orthorhombic ordered Al0.5Ga0.5O in Imm2, no. 44 by DFT (PBEsol) (remark: doubtful: the cell and its end members may not have kept one structure) -> mixing enthalpy with respect to Immm GaO and Immm AlO -48.60 meV atom⁻¹